Computed values

We ran MACE-MPA-0 (machine-learned potential) on tetragonal TaSn2GeO8 (space group I-42m, No. 121) (remark: doubtful: the cell and its end members may not have kept one structure) and found that its alloy formation enthalpy from the I-42m parent compounds Sn3GeO8 and Ta3GeO8 is -51.59 meV per atom.